Simulation summary

Formula; Space group; System; Functional; r_min(As–P), charge state q = +2 [Å]; As displacement from the ideal lattice site, charge state +2 [Å]; r_min(As–P), charge state q = +1 [Å]; As displacement from the ideal lattice site, charge state +1 [Å]; r_min(As–P), charge state q = 0 [Å]; As displacement from the ideal lattice site, charge state 0 [Å]
InAlP2 (indium aluminum phosphide); P-4m2, #115; As replacing In (AsIn); DFT-r2SCAN; 2.37; 0.01; 2.46; 0.01; 2.52; 0.02